According to HISS, interstitial Mo in diamond cubic Si (Fd-3m) (net spin 1 μB at charge +1 and 0 μB at charge 0) (remark: from an extrapolated curve; such barriers missed their lab check, and real ones can be far lower) has a classical capture barrier from the configuration-coordinate curves (hole capture at charge 0) of 0.57 eV.

According to LAK on r²SCAN geometries, SiGe:Sb (F-43m, N_Sb = 2.2×10²⁰ cm⁻³, 0.926% of Si sites) (ordered alloy, periodically repeated neutral dopants, lattice constants fixed at the undoped r2SCAN values, no SOC) (remark: not checked against measurements) has a band velocity relative to the undoped band's (corrected for the array's band folding, at the Fermi surface) of 1, a spectral weight kept by the unfolded band (at the Fermi surface) of 94 %, a share of the band on Sb (at the Fermi surface) of 2.7 % and a share of the band on the replaced atom before doping (at the Fermi surface) of 0.4 %.